{"formula": "InGa2N3", "sg": "Cm", "case": "uniaxially strained by -1% along [010]", "xc": "DFT (PBEsol)", "volume [Å^3/atom]": 12.6}
{"formula": "zinc-blende CoN", "case": "uniaxially strained by -1.2% along [111]", "xc": "DFT-LDA", "calculated bandgap [eV]": 0.00}
{"formula": "PbIrPAs", "sg": "P3m1", "xc": "r2SCAN meta-GGA", "DOS within ~0.2 eV of EF [states/eV per atom]": 0.385, "Fermi-surface average of vF [10⁵ m/s]": 6.910}
{"formula": "WMoGeSi3", "sg": "P4mm", "case": "+2% (001) biaxial strain", "xc": "revTPSS", "DOS within ~0.2 eV of EF [states/eV per atom]": 0.100}